Computed values

solution-phase reaction Si(OH)2(NH2)2 + H2O2 → NH3 + Si(OH)2(NH2)(OOH) (solvent: water), 1 M undissociated species in pure water, implicit solvent only by PBE0-D3(BJ)/SMD//B3LYP-D4 (remark: checked against only a few measurements) → ΔrG(25 °C) -24.0 kJ mol⁻¹
gas-phase dissociative electron attachment e⁻ + MnCp(CO)(OH2) → MnCp(OH2)⁻ (as loosely held pieces) + CO by B2GP-PLYP-D3(BJ)//ωB97X-D3(BJ) (remark: not checked against measurements; a ground state's spin is unsure; spin-contaminated) → thermodynamic threshold energy at 0 K -0.45 eV
the reaction 3 MoO2Cl2(g) + 4 NH3(g) → Mo(s) + 2 MoOCl3(g) + 2 H2(g) + 2 N2(g) + 4 H2O(g) by ωB97M-V with measured sublimation enthalpies (remark: this method missed its lab check) → reaction enthalpy at 298 K 0.54 eV
4H-SiC, magnesium-scandium pair (Mg_Si–Sc_Si), 4H polytype, charge +1, spin 2, on the hexagonal site of Si and the quasi-cubic site of Si, about Cs symmetry, nucleus: C with 3 Si at 1.85 to 1.86 Å and 1 Mg at 2.15 Å, 6.63 Å from the atom with the most spin by HSE06 (remark: the ground state is unsure) → isotropic ¹³C hyperfine coupling constant 10.9 MHz, dipolar ¹³C hyperfine coupling constant T (A∥ = a_iso + 2T) 9.75 MHz, N↑ − N↓ in the atom's Voronoi cell 0.427 electrons, s-projected spin magnetization within the atom's PAW sphere 0.014 electrons, p-projected spin magnetization within the atom's PAW sphere 0.233 electrons